C on B's site in BN (F-43m) (net spin 0 μB at charge +1 and 1 μB at charge 0) was studied in r²SCAN (remark: one charge is never the lowest (negative U); such barriers missed their lab check, and real ones can be far lower), where its E_b,p (classical, CC diagram, q = 0 before capture) equals 2.36 eV.
a rearranged form of bare monoclinic ZrO2(001), after replacing 2.8 O per nm² by 2 F each (1.07 nm² cell) was studied in rev-vdW-DF2//r2SCAN+rVV10, where its surface-modification-induced change in vacuum level relative to the electrostatic potential at the slab center equals 0.04 eV.
O in an interstitial position neighboring Ga on the Si site in 4H-silicon carbide (in its lowest form at each charge) was studied in r²SCAN (remark: not checked against measurements), where its relaxation volume in charge state 0 equals 14.5 Å^3, its dE_f/dε for biaxial strain in the (001) plane, tension positive, q = 0 equals -310 meV/%, its strain derivative of the defect formation energy for uniaxial stress along [100] (tensile strain positive), charge state 0, minimum over defect orientations equals -150 meV/% and its strain derivative of the defect formation energy for uniaxial stress along [100] (tensile strain positive), charge state 0, maximum over defect orientations equals -73 meV/%.
A C atom (bonded to 3 H and Si) of intact adsorbed SiMeCl3 on amorphous HfO2 with 6.7 OH per nm² (coverage 0.84 per nm²) was studied in HSE06 ΔSCF on r2SCAN+rVV10 geometries (remark: not checked against measurements; one small patch, and a learned potential made the glass; at best metastable, as a reacted form is lower; a bond of the surface opens), where its core-level C 1s binding-energy shift (relative to C bonded to 3 H and Si in gaseous SiMeCl3) equals -1.82 eV.
Within r²SCAN, an O atom (bonded to 3 In; 3.41 Å from the defect) at an O vacancy holding one H (charge -1; as H on metal; the missing O was bonded to 3 In and 1 Zn; nearest metals In at 1.6 Å, In at 2.0 Å, Zn at 2.3 Å, In at 2.7 Å and In at 3.6 Å) in amorphous indium-zinc oxide (1:3 In:Zn) (remark: such values missed their lab check; a learned potential made the glass; it may ionize in a larger cell; metals trap two of the electrons, and in HSE06 such forms are almost never as stable as charge +1) is found to have a ¹⁷O quadrupolar coupling constant C_Q of 4.56 MHz and an EFG asymmetry parameter η of 0.23.
An O atom (bonded to 2 Ga and 1 Zn; 3.42 Å from the defect) at an O vacancy holding one H (charge +1; as H on metal; the missing O was bonded to 2 In and 1 Ga; nearest metals Ga at 1.9 Å, In at 2.3 Å, In at 2.3 Å, Zn at 3.0 Å and In at 3.7 Å) in amorphous mixed oxide of indium, gallium and zinc in the atomic proportions 1:2:1 was studied in r²SCAN (remark: such values missed their lab check; a learned potential made the glass), where its ¹⁷O quadrupolar coupling constant C_Q equals 4.74 MHz and its EFG asymmetry parameter η equals 0.63.
an O vacancy with 2 of its neighboring O swapped for 2 N, near the a-HfO2/a-InGa3Zn2O8 interface (0.7 Å into the amorphous InGa3Zn2O8 from interface 1) was studied in HISS (remark: one site in one model; a metastable level in HSE06; the glass itself may hold the carrier; involves a charge at which two N have bonded as N2 or its anion; the defect moves or rebonds away from this site; includes a wider rearrangement of the stack; the same calculation in HSE06 missed its lab check), where its Fermi level above the amorphous InGa3Zn2O8 VBM at which charge states +5 and +4 have equal formation energy equals 3.56 eV and its Fermi level above the amorphous InGa3Zn2O8 VBM at which charge states +4 and +3 have equal formation energy equals 3.62 eV.
Within rev-vdW-DF2, Ir(chd)* → Ir* + chd* on Ir(100) (chd: 1,3-cyclohexadiene) (remark: this method puts whole depositions too far uphill) is found to have a Δ_rE for separately adsorbed species of -0.11 eV.